Benchmark for CePt4In (F-43m)

Band gap
- calculated, GGA-PBEsol: 0.00 eV
- calculated, OFR2: 0.00 eV
- calculated, rev-vdW-DF2: 0.00 eV
- calculated, HSE06 hybrid DFT: 0.00 eV
- calculated, BEEF-vdW: 0.00 eV
- calculated, r2SCAN+SOC: 0.00 eV
- calculated, r2SCAN meta-GGA: 0.00 eV
- calculated, LDA (VWN): 0.00 eV
- calculated, r2SCAN+rVV10: 0.00 eV
- expt.: 0 eV (cubic, a metal, no gap)